Computed values

Calculations on nitrogen adatom on Si-terminated PtSi(011) (axes chosen so that b < a < c) with rev-vdW-DF2 (remark: the surface itself rearranges) yield a d(N_ads–Si_surf), shortest of 1.70 Å.

With RPBE on rescaled rev-vdW-DF2 geometries, we obtain for Si-terminated MnP-type RhSi(011) with one Si atom replaced by Ge at a depth of 2.6 Å (unit cell with b < a < c) (remark: the same calculation in rev-vdW-DF2 missed its lab check on pure metals) a substitutional energy of Ge at the Si site (μ_Ge and μ_Si from the pure solids) of 0.72 eV and an energy of segregation from the corresponding site 4.2 Å deep to this site (negative if favorable) of 0.04 eV.

Calculations on a 5-layer stack of WS2 in AbA BcB CbC BaB AcA stacking (site letters run upward through the stack, cations lowercase and anions uppercase) with optB86b-vdW (remark: not checked against measurements) yield a fixed lattice constant (a = a_monolayer) of 3.168 Å, an interlayer binding energy per interface of 25.18 meV Å⁻², a potential step ΔV (upper minus lower vacuum) of -172.8 mV and a 2D electric polarization along the upward surface normal of -1.530 pC/m.

With r²SCAN+rVV10, we obtain for the reaction O-H* + Ru(tmm)(CO)3 → O-Ru(CO)3(tmm·H)* (Ru(tmm)(CO)3 = tricarbonyl(trimethylenemethane)ruthenium) at a full inhibitor layer of butanethiol (bound by BuSH + OH* → C4H9S* + H2O; 3.3 per nm²) on amorphous HfO2 surface with an OH density of 6.7 nm⁻² (1.19 nm² surface unit cell) (remark: not checked against measurements; one patch of a glass that a learned potential made) an energy change of reaction from isolated reactants to adsorbed products of 0.84 eV.

Calculations on a free-standing α-Al2O3(01-12) slab (corundum, R-3c) with 8 cation layers (indexed in a 4.8 × 4.8 × 13.0 Å basis, double-sided NH3 adsorption, 1 per side per 24 Å² cell) with r²SCAN+rVV10 (remark: not checked against measurements; sensitive to the arrangement of H; the k-mesh can miss a band edge) yield a VBM depth below the mean vacuum level of the two faces of 4.28 eV.

Calculations on the reaction Al(CH3CH(CH2)CH3)(N(CH3)2)* → Al(CH3CH(CH2)CH3)* + N(CH3)2* on Al-terminated γ-TiAl(110) with RPBE//rev-vdW-DF2 yield an activation energy from the adsorbed reactant of 0.62 eV.

Calculations on the gas-phase ion-pair formation e⁻ + WF5(NEtMe) → WF5⁻ + NEtMe⁺ (rearranged) + e⁻ with B2GP-PLYP-D3(BJ)//ωB97X-D3(BJ) (remark: not checked against measurements) yield an Eth (thermochemical, 0 K) of 6.24 eV.

With r2SCAN, we obtain for an O vacancy in amorphous In-Zn oxide (In:Zn = 5:1) (174-atom sample no. 6, Fermi level at the conduction band minimum, against ½O2) (remark: a learned potential made the glass; not checked against measurements) an E_f at the most stable site (q = +2) of 1.31 eV and an E_f at the most stable site (q = 0) of 2.97 eV.

With r²SCAN-D4//ωB97X-D3(BJ), we obtain for the gas-phase dissociation Hf(OMe)4(PH3) → Hf(OMe)3(PH3) + OCH3 (remark: not checked against measurements) a dissociation energy at 0 K of 4.73 eV.

With r²SCAN+rVV10, we obtain for SiH3(NMe2) adsorbed on amorphous InGaZnO4 with 6.9 OH per nm² (intact molecule, surface coverage 0.86 nm^-2) (remark: partly dissociated, with a bond stretched by over 18%; one small patch, and a learned potential made the glass; the surface is metastable, as it has a lower form) an adsorbate charge state from Bader charge analysis (net charge, electron gain negative) of 0.23 e and a vacuum-level change caused by the adsorbate of -0.17 eV.

With r²SCAN ΔSCF, we obtain for an O atom (neighbours Ga at 1.80 Å (which has 4 O), Ga at 1.84 Å (4 O), Zn at 2.07 Å (4 O)) in amorphous In-Ga-Zn-O (In:Ga:Zn = 1:1:2) (quenched structure 2, no defects) (remark: not checked against measurements; a learned potential made the glass) an O 1s XPS binding energy shift vs. the mean over O atoms in the defect-free film of 0.47 eV.

With rev-vdW-DF2 on r²SCAN+rVV10 geometries, we obtain for one HCl molecule in organosilicate glass (SiCOH) with one methyl group to each Si (modelled as Si22C22O33H66) (at one cell's bottleneck, centred 1.44 Å from the nearest atom of the undisturbed glass, closest contact H to O 1.96 Å) (remark: not checked against measurements; the glass is a bond-switching model; a lower path may be missing; the top is approximate, as no saddle converged) an activation energy of permeability (peak of the lowest-barrier path across the glass, gas-phase reference) of 0.07 eV and an ETS − E_min for diffusion (TS: highest point of the easiest path through the glass, min: lowest-energy site) of 0.56 eV.

With PBE0-D3(BJ)/SMD//B3LYP-D4, we obtain for Si–F bond cleavage in SiF3-F by H3PO4 in aqueous solution (microsolvated by 3 extra waters, 1 mol/L etchant, associative route) (remark: this method missed its lab check) a Gibbs energy of activation at 25 °C taken as the largest increase from the reactants or any preceding minimum of 53.2 kJ/mol and a common logarithm of the transition-state theory (TST) rate per bond per second in 1 molar etchant at 25 °C of 3.5.

With r²SCAN + T-matrix and Boltzmann transport, we obtain for a boron atom occupying a phosphorus lattice site (BP) in cubic InP [F-43m, no. 216] (charge state -2, free-carrier scattering neglected, defect concentration 1 × 10²⁰ cm⁻³) (remark: this method missed its lab check on dopants that give free carriers) a κ_lat at room temperature with the defects modeled as pure mass disorder of 60.2 W/(m K).

Calculations on the reaction O-H* + Ru(EtCp)2 → O-Ru(EtCp)* + EtCpH (Ru(EtCp)2 = bis(ethylcyclopentadienyl)ruthenium) at a full inhibitor layer of pivalic acid (bound by tBuCOOH + OH* → C5H9O2* + H2O; 2.8 per nm²), less one molecule per cell, on amorphous SiO2 with 4.1 OH per nm² (1.45 nm² cell, gas at 10 Pa) with transition-state theory on rev-vdW-DF2//r²SCAN+rVV10 (remark: not checked against measurements; an unconfirmed saddle; one patch of a glass that a learned potential made; the slab has a lower form; with estimated vibrations) yield an Arrhenius activation energy of the reaction from the adsorbed state at 250 °C of 2.09 eV, a log10(k/s⁻¹) from the adsorbed state at 250 °C of -9.0, a log kb (base 10, backward reaction, s⁻¹) at 250 °C of 7.4 and a log10 of the reaction probability per impingement at T = 250 °C of -21.0.

With rev-vdW-DF2//r²SCAN+rVV10, we obtain for the reaction Zr(THF)* + 4 F* → Zr vacancy + ZrF4(THF)(g) at a top Zr atom (originally bonded to 6 F) on (100) crystal plane of beta-phase ZrF4, as a surface (surface unit cell of 1.54 nm²) (remark: not checked against measurements) an E_des of the etch product of 3.05 eV.

Calculations on the reaction N-H* + HfCp(OMe)3 → N-Hf(OMe)3* + CpH (HfCp(OMe)3 = (cyclopentadienyl)trimethoxohafnium) on amorphous Si3N4 surface with 4.3 NH2 nm⁻² and 4.3 NH nm⁻² (1.16 nm² surface unit cell) with ωB97M-V//r²SCAN+rVV10 (remark: r2SCAN+rVV10 missed its lab check on barriers; its edge-sharing tetrahedra may be unusually reactive; one patch of a glass that a learned potential made; the slab has a lower form) yield an ETS − EIS, with the adsorbed state as initial state (IS) of 1.56 eV and a transition-state level, with the zero of energy at the separated reactants of 0.10 eV.

With r2SCAN, we obtain for interstitial Al at the Si core of the basal 90° Shockley partial in SiC [P63mc] (4H polytype, Burgers vector 1/3⟨1-100⟩, line along ⟨11-20⟩, glide plane (0001), core structure: glide set, with the double-period reconstruction, one defect per 12.3 Å of line) (remark: this method missed its lab check in Si) a defect–dislocation binding energy at EF = EV + 0.48 eV, positive for attraction of 1.02 eV and a defect–dislocation binding energy at EF = EV + 2.4 eV, positive for attraction of 4.14 eV.

Calculations on Co-for-Mo substitution in a freestanding 2H-phase MoS2 monolayer with HSE06 (remark: such values missed their lab check) yield a transition level ε(+/2+) measured from the VBM of -0.53 eV, a transition level ε(+/2+) measured down from the CBM of 2.75 eV, a charge-state transition energy E(+2/+1) on the absolute vacuum scale of -6.91 eV, a transition level ε(0/+) measured from the VBM of 0.28 eV, a transition level ε(0/+) measured down from the CBM of 1.94 eV and a charge-state transition energy E(+1/0) on the absolute vacuum scale of -6.10 eV.

Calculations on the gas-phase dissociation Mo(acac)2 → Mo(acac) + acac (acac: acetylacetonato) with ωB97M-V//ωB97X-D3(BJ) (remark: not checked against measurements; a ground state's spin is unsure) yield a dissociation energy at 0 K of 5.49 eV.

Calculations on dissociative electron attachment to gas-phase InF2(NH2) yielding F⁻ and InF(NH2) with B2GP-PLYP-D3(BJ)//ωB97X-D3(BJ) (remark: not checked against measurements) yield an Eth (thermochemical, 0 K) of 1.22 eV.

With PBEsol, we obtain for Y-doped wurtzite GaN with Y on 25% of cation sites (stress-free, one Ga36Y12N48 SQS, homogeneous ferroelectric reversal along the path through the layered-hexagonal nonpolar reference) (remark: not checked against measurements) a polarization switching barrier of 283.6 meV per formula unit and an energy of the polarization-reversed state with respect to the starting state, for a fixed dopant arrangement of 8.7 meV per formula unit.

Calculations on a Ti atom (bonded to 5 N at 2.04 to 2.13 Å and 1 O at 2.20 Å; bonded to the added O; 2.2 Å into the electrode from the electrode's outer plane) at interstitial O (2.3 Å into the electrode from the electrode's outer plane) in a stack of amorphous HfO2 film with TiN(001) top and bottom electrodes and 5.2 × 10¹⁴ cm⁻² of extra oxygen with PBEsol ΔSCF on r²SCAN geometries (remark: atoms' shifts narrowly missed their lab check; one small model of the interface; the stack has a lower, rebuilt form; includes a wider rearrangement of the stack) yield a Ti 2p3/2 BE (vs. EF, calibrated to one measured line) of 455.78 eV, a Ti 2p CLS vs. the average BE in the defect-free electrode interior of 0.28 eV, a Ti 2p core-level shift in the initial-state approximation, relative to the average for atoms inside the electrode in the absence of the defect of 0.32 eV and a Ti 2p final-state shift vs. the mean peak position in the electrode interior in the absence of the defect of -0.04 eV.

With r2SCAN, we obtain for Cl occupying Al sites at the coincidence-lattice interface of RuAl(110) against Ta-terminated TaN(0001) (WC structure) (A = 1.51 nm² per solute, coincidence lattice of 6:10 surface meshes, azimuthal rotation 24.7°, TaN strained by 1.6% and -0.5%) (remark: not checked against measurements; an idealized interface, with no sites tried inside the TaN; its electronic state is unsure; the host has moments that may be an artifact; may not be fully relaxed; the conductor would break within itself first) an E_seg at the TaN fracture surface vs. a bulk RuAl substitutional site (negative = bound) of -4.97 eV.